compound & case & theory & remark & result \\
\hline
amorphous indium gallium zinc oxide with an atomic ratio of In:Ga:Zn = 3:1:1 & Ga atom (bonded to 4 O; 2.91 Å from the defect) at interstitial H (charge -1; as a hydroxyl; nearest metals Ga at 2.3 Å, In at 2.5 Å, In at 2.5 Å, In at 2.8 Å and Ga at 2.9 Å) & HSE06 on r2SCAN geometries & such values missed their lab check; a learned potential made the glass; it may ionize in a larger cell; metals trap two of the electrons, and in HSE06 such forms are almost never as stable as charge +1; includes a lasting rearrangement of the glass; the sign means little, as η is near 1 & ⁷¹Ga quadrupole coupling C_Q (eQV_zz/h) -15.9 MHz \\
the (10-12) twin boundary in WC-type WC & - & RPBE & not checked against measurements & work of separation (W_sep) 5.96 J/m^2 \\
polar orthorhombic (Pca21) Hf0.5Zr0.5O2 with Y on 6.25% of the cation sites, Gd on 6.25% of the cation sites and compensating vacancies on 3.12% of the O sites & stress-free, one quasi-random Hf14Zr14Y2Gd2O62 cell, uniform polarization reversal through the tetragonal structure & r2SCAN+rVV10 & not checked against measurements; the tetragonal structure is distorted; the reversed state isn't stable & activation energy to reach the tetragonal phase 24.2 meV per formula unit \\
Cu2O(100) with 5.6×10¹⁴ cm⁻² bridging OH (copper native oxide model) & reaction [C4H9S]* + MoCl5 → Cl* + [C4H9S]MoCl4 at a full inhibitor layer of butanethiol (bound by BuSH + OH* → C4H9S* + H2O; 5.6 per nm²), supercell area 1.43 nm², p_gas = 10 Pa & transition-state theory on HSE06-D3(BJ)//r2SCAN+rVV10 & not checked against measurements; a higher saddle may lie on the way; a surface atom is drawn up, over an unknown barrier; from a constrained structure, not a true saddle; includes a rearrangement of the surface; its electronic state is in doubt; other bonds change too; the top may be a constrained point on the way into the layer; with estimated vibrations & log10 of the rate constant of the reverse reaction in s⁻¹ at 400 °C 5.1 \\
wurtzite Ga0.75Sc0.25N with 16.7% Al on the cation sublattice & zero stress, one Ga28Sc12Al8N48 special quasirandom structure (SQS), single-domain & PBEsol & not checked against measurements & elastic constant C11 292 GPa; elastic constant C12 138 GPa; elastic constant C13 118 GPa; elastic constant C33 250 GPa; elastic constant C44 79 GPa \\
β-Si3N4(0001) with 6.0 NH2 and 6.0 NH per nm² & band of the symmetric N-H stretch of weakly hydrogen-bonded NH2 bonded to Si (3 modes per cell) at the reacting site after the step N-H* + SiMe3(NMe2) → N-SiMe2(NMe2)* + CH4, 1.5 nm² cell & r2SCAN+rVV10 & not checked against measurements; the product may have lower forms & infrared band strength per cell for out-of-plane polarisation 32 km/mol \\
Me-amd adsorbed on Rh(111) & Me-amd: N,N'-dimethylacetamidinate & r2SCAN+rVV10//rev-vdW-DF2 & the same calculation in rev-vdW-DF2 missed its lab check; the slab's lower magnetic state isn't used & energy of formation from CH4(g), NH3(g) and H2(g) 3.30 eV \\
wurtzite Ga0.75Sc0.25N with Al on 8.33% of the cation sites & stress-free, one quasi-random Ga32Sc12Al4N48 cell & r2SCAN & not checked against measurements & open-circuit longitudinal sound velocity along the c axis 7.50 km s⁻¹ \\
Ruddlesden-Popper-type Ba3Sn2O7 & fully optimized at 0 GPa & PBEsol & not checked against measurements & energy relative to 2 perovskite BaSnO3 + 1 rock-salt BaO -509.5 meV per formula unit \\
clean Si(001)-2×1, with one As atom in the nearest like top site that isn't bonded to the site & reaction SiH4(g) → SiH3* + H* (dissociative adsorption) at the two atoms of one dimer (bare Si and bare Si), 2.36 nm² cell & transition-state theory on RPBE//r2SCAN+rVV10 & r2SCAN+rVV10 missed its lab check on barriers & base-10 logarithm of the per-site rate (s⁻¹, per free site) of barrier crossing from the gas at 1 Torr and 400 °C 0.0; base-10 logarithm of the per-site rate (s⁻¹, per free site) of barrier crossing from the gas at 1 Torr and 600 °C 0.7; base-10 logarithm of the per-site rate (s⁻¹, per free site) of barrier crossing from the gas at 1 Torr and 800 °C 1.2; base-10 logarithm of the per-site rate (s⁻¹, per free site) of barrier crossing from the gas at 1 Torr and 1000 °C 1.5 \\
SiO2 on (11-20) 4H-SiC & C atom (bonded to 1 F at 1.42 Å and 3 Si at 1.85 to 1.89 Å; bonded to the added F; 0.8 Å into the 4H-SiC from the interface) at a C dangling bond (backed by three Si) with added F (charge 0; 0.2 Å into the 4H-SiC from the interface) in a stack & HSE06 ΔSCF & atoms' shifts narrowly missed their lab check; one small model of the interface & C 1s core-level shift relative to the same atom in the defect-free structure 1.85 eV \\
amorphous In-Ga-Zn oxide (In:Ga:Zn = 5:1:3) & O atom (bonded to 2 In and 2 Zn; 3.22 Å from the defect) at an O vacancy holding one H (charge -1; as H on metal; the missing O was bonded to 1 Ga and 2 Zn; nearest metals Zn at 2.0 Å, Zn at 2.0 Å, Ga at 2.1 Å, In at 2.6 Å and Ga at 3.3 Å) & r2SCAN & such values missed their lab check; a learned potential made the glass; metals trap two of the electrons, and in HSE06 such forms are almost never as stable as charge +1; the sign means little, as η is near 1 & ¹⁷O NMR quadrupolar coupling parameter C_Q -1.97 MHz; asymmetry parameter η of the electric field gradient tensor 0.91 \\